Calculated properties

DFT-r2SCAN gives YBS3 in P21/c (at 300 K) a lattice thermal conductivity of 2.3 W/(m K), an isotopically pure lattice thermal conductivity of 2.4 W/(m K), a lattice thermal conductivity in 100 nm grains of 1.7 W/(m K), a lattice thermal diffusivity of 1.3 mm²/s, an isochoric heat capacity of 1.74 MJ/(m³ K) and a heat capacity weighted anharmonic linewidth percent of frequency of 1.9.

DFT-r2SCAN gives CeMo6S8 in R-3 (at 600 K) (remark: metallic, and in good metals electrons carry most of the heat; the lattice part leaves out scattering by electrons, so may be too high) a lattice thermal conductivity of 1.7 W/(m K), an isotopically pure lattice thermal conductivity of 1.7 W/(m K), a lattice thermal conductivity in 100 nm grains of 1.4 W/(m K), a lattice thermal diffusivity of 0.80 mm²/s, an isochoric heat capacity of 2.16 MJ/(m³ K) and a heat capacity weighted anharmonic linewidth percent of frequency of 2.5.

DFT-r2SCAN gives PbFCl-type NdSF (at 600 K) a lattice thermal conductivity (a) of 2.9 W/(m K), a lattice thermal conductivity (b) of 2.9 W/(m K) and a lattice thermal conductivity (c) of 2.5 W/(m K).

DFT-r2SCAN gives ZrCuSiAs-type LaMnAsO (at 600 K) a lattice thermal conductivity (a) of 6.3 W/(m K), a lattice thermal conductivity (b) of 6.3 W/(m K) and a lattice thermal conductivity (c) of 2.5 W/(m K).

DFT-r2SCAN gives BiInO4 in P2/c (at 600 K) a lattice thermal conductivity of 5.3 W/(m K), an isotopically pure lattice thermal conductivity of 5.3 W/(m K), a lattice thermal conductivity in 100 nm grains of 3.9 W/(m K), a lattice thermal diffusivity of 1.8 mm²/s, an isochoric heat capacity of 2.97 MJ/(m³ K) and a heat capacity weighted anharmonic linewidth percent of frequency of 2.8.

DFT-r2SCAN predicts that ordered Sr₀.₅Ca₀.₅F in R3̄m (at 300 K) (remark: metallic, and in good metals electrons carry most of the heat; the lattice part leaves out scattering by electrons, so may be too high) has a lattice thermal conductivity (a) of 4.4 W/(m K), a lattice thermal conductivity (b) of 4.4 W/(m K) and a lattice thermal conductivity (c) of 4.6 W/(m K).

r2SCAN+U gives Ca₃ZnMnO₆ in R3̄c (at 600 K) a lattice thermal conductivity of 2.2 W/(m K), an isotopically pure lattice thermal conductivity of 2.2 W/(m K), a lattice thermal conductivity in 100 nm grains of 2.1 W/(m K), a lattice thermal diffusivity of 0.66 mm²/s, an isochoric heat capacity of 3.37 MJ/(m³ K) and a heat capacity weighted anharmonic linewidth percent of frequency of 7.2.

r2SCAN+rVV10 gives ZnInGaTe₂Se₂ in P1 (at 300 K) a lattice thermal conductivity of 5.1 W/(m K), an isotopically pure lattice thermal conductivity of 5.2 W/(m K), a lattice thermal conductivity in 100 nm grains of 2.6 W/(m K), a lattice thermal diffusivity of 3.7 mm²/s, an isochoric heat capacity of 1.38 MJ/(m³ K) and a heat capacity weighted anharmonic linewidth percent of frequency of 1.0.

DFT-r2SCAN predicts that BaTb2O4 in Pnma (at 300 K) has a lattice thermal conductivity of 5.3 W/(m K), an isotopically pure lattice thermal conductivity of 5.4 W/(m K), a lattice thermal conductivity in 100 nm grains of 3.7 W/(m K), a lattice thermal diffusivity of 2.4 mm²/s, an isochoric heat capacity of 2.25 MJ/(m³ K) and a heat capacity weighted anharmonic linewidth percent of frequency of 2.4.

DFT-r2SCAN predicts that CdZnGe₂As₄ in I4̄ (at 600 K) has a lattice thermal conductivity of 4.6 W/(m K), an isotopically pure lattice thermal conductivity of 4.7 W/(m K), a lattice thermal conductivity in 100 nm grains of 2.5 W/(m K), a lattice thermal diffusivity of 2.7 mm²/s, an isochoric heat capacity of 1.71 MJ/(m³ K) and a heat capacity weighted anharmonic linewidth percent of frequency of 2.4.

r2SCAN+U predicts that Mg2Ni3O8 in C2/m (at 600 K) has a lattice thermal conductivity (a) of 7.8 W/(m K), a lattice thermal conductivity (b) of 13 W/(m K) and a lattice thermal conductivity (c) of 13 W/(m K).

DFT-r2SCAN gives NaAsS₂ in P2₁/c (at 300 K) a lattice thermal conductivity (a) of 1.3 W/(m K), a lattice thermal conductivity (b) of 1.2 W/(m K) and a lattice thermal conductivity (c) of 3.4 W/(m K).